Calculated properties

[r2SCAN] Ni₃Sn₄ (space group #12), sheared by +4.5% between the [001] and [010] axes: electronic DOS in a window of about ±0.2 eV centered on the Fermi energy = 0.387 states/eV per atom, total energy per atom referenced to zero strain = 6.937 meV/atom, shear stress component = 2.801 GPa
[PBEsol] YFeTl₅ (space group #139): volume per atom = 23.8 Å³ per atom
[rMS-RPBEl] Sn₄Te₃Se (space group #221): formation energy per atom = -0.26 eV/atom
[HSE06+D3] C₈H₆S₂ (space group #14), +1.5% uniaxial deformation along [001], cell otherwise fixed: ⟨d_NN⟩ = 1.195 angstrom, shortest H nearest-neighbour distance = 1.079 angstrom, maximum first-shell bond length around hydrogen = 1.082 angstrom
[PET-OMAD-S (machine-learned potential)] Ti₄PbC₃ (space group #194): volume per atom = 12.5 Å³ per atom
[PBEsol] Mg₄La₂AuAg (space group #38), Amm2-type order, 44% pairs of dissimilar atoms: formation energy per atom = -0.37 eV/atom
[GW (G0W0@LDA)] ScF3 (space group Pm-3m), -1% uniaxial strain along [110]: calculated E_g = 11.18 eV
[optPBE-vdW] PdRuF6 (space group P-3) (remark: doubtful: it includes the strain energy of another functional's geometry): formation energy per atom = -1.58 eV/atom
[PET-MAD-S 1.6 (machine-learned potential)] Sr₄SeTe₃ (space group #65), keeping the Ca₄SeTe₃ lattice: polycrystalline shear modulus in the Voigt-Reuss-Hill approximation = 31.97 GPa, E_VRH = 82.29 GPa, Voigt-Reuss-Hill Poisson ratio ν_VRH = 0.287, polycrystalline longitudinal sound velocity = 4.430 km s⁻¹, polycrystalline shear wave velocity = 2.422 km s⁻¹, θ_D from the mean sound velocity = 256.1 K
[PBEsol] Ni2SiGe (space group Fm-3m), at 4 GPa: electronic DOS in a window of about ±0.2 eV centered on the Fermi energy = 0.384 states/eV per atom, average Fermi velocity = 6.474 10⁵ m/s
[HSE06] MgBe4SSe4 (space group R3m): calculated E_g = 3.05 eV
[HISS+SOC] Sr₄AuZn₃ (space group #25), biaxial ε_∥ = -3%, (001) plane: electronic DOS in a window of about ±0.2 eV centered on the Fermi energy = 0.651 states/eV per atom
[HSE06] CaSnCl4 (space group C2/m): calculated E_g = 3.82 eV
[PBEsol] Pt₃NiGe₄ (space group #6): formation energy per atom = -0.47 eV/atom
[MS0] GaAl₄BP₆ (space group #8): calculated E_g = 1.69 eV
[PBEsol] Co₂NiAl₃ (space group #156): electronic DOS in a window of about ±0.2 eV centered on the Fermi energy = 0.847 states/eV per atom, spin polarisation in the vicinity of the Fermi level = -42.57 %, largest atomic spin magnetic moment = 1.744 Bohr magnetons, magneto-crystalline anisotropy energy per atom (positive values indicate an easy axis) = 0.031 meV/atom, magnetocrystalline anisotropy constant K (K > 0 for an easy axis) = 0.388 MJ/m³, orbital magnetic moment μ_L of the most magnetic species = 0.085 Bohr magnetons